Computed values

According to rev-vdW-DF2, the band of the bend of OH bonded to two Al (the 2nd highest in wavenumber of 3 such; one mode per cell) at the reacting site after the step O-H* + SiPh(OMe)3 → O-SiPh(OMe)2* + MeOH on OH-terminated α-Al2O3(0001) with 15.3 bridging OH nm⁻² (1.4 nm² cell) (remark: not checked against measurements; the product may have lower forms) has an infrared intensity per cell for polarization perpendicular to the surface of 25 km/mol.